gaseous Sn(GeH3)Cl3⁺, doublet, cation of: trichloro(germyl)tin / ωB97X-D3(BJ) / Sn–Ge distance 2.842 angstrom / Sn(center)–Cl(ligand) distance 2.252 angstrom / Cl-Sn-Cl bond angle 116 ° / minimum Cl-Sn-Ge angle 101 ° / ∠(Cl–Sn–Ge)_max 102 °